Within r2SCAN+rVV10 with HSE06 band edges, Cmc21 MoP2(010) on P43212 ZnP2(001) (remark: this method failed a lab check: a barrier's change between two metals on one substrate) is found to have an n-type SBH of 1.40 eV and a p-type SBH of 0.73 eV.